Calculated properties

Crystal; Space group; Case; Theory; Remark; Binding energy to the dislocation (positive = attractive) for a mid-gap Fermi level, charge state 0 at the core and -1 in the bulk [eV]; Binding energy to the dislocation in charge state 0 (positive = attractive) [eV]; Binding energy to the dislocation in charge state -1 (positive = attractive) [eV]
SiC; P63mc; In_Si at the Si core of the vacancy-type Frank partial dislocation, 4H polytype, b = 1/4[0001], u = ⟨11-20⟩, stacking-fault plane (0001), lowest-energy core model found, linear defect density 1 per 12.3 Å; HSE06 on r²SCAN geometries; "the same calculation in r2SCAN missed its lab check in Si; the clean core has a lower form, which was corrected for"; 2.16; 3.37; 1.87